Calculated properties

compound	space group	functional	result
LaYAg$_2$Sb$_4$	P4mm	r²SCAN+rVV10	states at Fermi level with spin-orbit coupling 0.20 per eV per atom
Co2NiCu	R-3m	r²SCAN	states at the Fermi level per eV per atom of its element (Co 3d) 0.88; states at the Fermi level per eV per atom of its element (Ni 3d) 1.02; states at the Fermi level per eV per atom of its element (Cu 3d) 0.17
trigonal Li3LuSb2	P-3m1	r²SCAN shifted to the HSE06 gap	refractive index at long wavelengths 3.50; electronic permittivity 12.2; refractive index at 589 nm 5.27; birefringence at long wavelengths 0.036; birefringence at 589 nm 2.250; onset of direct absorption at 1 per μm 1.51 eV
Ca$_2$Au$_3$In$_4$Si$_2$	Cmmm	r²SCAN	mean Bader basin volume (Ca) 14.9 Å³; mean Bader basin volume (Au) 28.5 Å³; mean Bader basin volume (In) 21.5 Å³; mean Bader basin volume (Si) 24.4 Å³
ScNbZn$_6$	P4/mmm	r²SCAN	mean Bader charge (Sc) 1.47 e; mean Bader charge (Nb) 0.78 e; mean Bader charge (Zn) -0.37 e
TlGaTe$_2$ (thallium gallium telluride)	I4/mcm	r²SCAN+rVV10	shear modulus 17.0 GPa; Young's modulus 42.8 GPa; Poisson ratio 0.26; density 7.18 g/cm³; hydrostatic bulk modulus 28.6 GPa; universal anisotropy index 0.33
Ir3InAl2	P4/mmm	r²SCAN	plasma frequency 5.44 eV; rms Fermi velocity 7.25 ×10⁵ m/s; resistivity times mean free path 14.2 ×10⁻¹⁶ Ω m²; lowest plasma frequency 5.40 eV; highest plasma frequency 5.46 eV; resistivity times mean free path along best axis 11.5 ×10⁻¹⁶ Ω m²
GaTiV$_2$O$_6$	R3	r²SCAN+U	nearest neighbours (Ga–O) 1.90 Å; nearest neighbours (Ti–O) 1.91 Å; nearest neighbours (V–O) 2.01 Å